DFT results

Crystal; Symmetry; Case; Method; Remark; Result
Li2TaSbN4; C2/m; -; DFT (LDA); -; "a-axis length 10.19 Å; unit-cell edge length b 3.071 Å; unit-cell edge length c 5.419 Å; ρ_calc 7.391 g/cm3; mean distance to the closest neighbouring atom 2.120 Å; conventional unit cell angle β 99.20 °"
rutile-type ZrO2; P4_2/mnm, No. 136; La atom occupying a Zr lattice site (La_Zr), site fraction 1/8; PET-OMat-S (machine-learned potential); -; substitution energy 3.0 eV
Cd2SnS2Se; I4mm, No. 107; Ga atom occupying a Sn lattice site (Ga_Sn), site fraction 1/5; DFT (PBEsol); -; average DOS within approximately ±0.4 eV of the Fermi level 0.120 states/eV per atom
NaBaCeAsO6; F-43m, No. 216; neutral antisite Na on the Ce sublattice (Na_Ce), 40 atoms per supercell; TPSS; doubtful: the moment doesn't fit the electron count, so bands are partly filled on this k-mesh; "net spin magnetic moment per cell 2.473 μ_B; maximum local spin moment 0.207 μ_B"